DFT results

Compound  Method  Remark  Result
Ni63Ti21P16 amorphous alloy  r²SCAN  a learned potential made the glass  harmonic lattice specific heat CV at 100 K 0.249 J g⁻¹ K⁻¹; harmonic lattice specific heat CV at 150 K 0.340 J g⁻¹ K⁻¹; harmonic lattice specific heat CV at 200 K 0.390 J g⁻¹ K⁻¹; harmonic lattice specific heat CV at 250 K 0.418 J g⁻¹ K⁻¹; harmonic lattice specific heat CV at room temperature 0.435 J g⁻¹ K⁻¹; harmonic lattice specific heat CV at 400 K 0.454 J g⁻¹ K⁻¹
Cu67Co22P11 amorphous alloy  r²SCAN  a learned potential made the glass; the alloy has partly unmixed; some cells are partly ordered  harmonic lattice specific heat CV at 500 K 0.412 J g⁻¹ K⁻¹; harmonic lattice specific heat CV at 600 K 0.415 J g⁻¹ K⁻¹
a-(SiO2)0.697(Al2O3)0.124(CaO)0.18  r²SCAN+rVV10  a learned potential made the glass  harmonic lattice specific heat CV at 100 K 0.269 J g⁻¹ K⁻¹; harmonic lattice specific heat CV at 150 K 0.423 J g⁻¹ K⁻¹; harmonic lattice specific heat CV at 200 K 0.551 J g⁻¹ K⁻¹; harmonic lattice specific heat CV at 250 K 0.655 J g⁻¹ K⁻¹; harmonic lattice specific heat CV at room temperature 0.742 J g⁻¹ K⁻¹; harmonic lattice specific heat CV at 400 K 0.870 J g⁻¹ K⁻¹
a-W33Ni25B17P25  r²SCAN  a learned potential made the glass  harmonic lattice specific heat CV at 100 K 0.136 J g⁻¹ K⁻¹; harmonic lattice specific heat CV at 150 K 0.184 J g⁻¹ K⁻¹; harmonic lattice specific heat CV at 200 K 0.215 J g⁻¹ K⁻¹; harmonic lattice specific heat CV at 250 K 0.236 J g⁻¹ K⁻¹; harmonic lattice specific heat CV at room temperature 0.250 J g⁻¹ K⁻¹; harmonic lattice specific heat CV at 400 K 0.266 J g⁻¹ K⁻¹